When a (100) film of W5Mo4 (about 9 Å thick, with Ta for the outermost W) is calculated with MGGAC, the electron work function is 4.20 eV.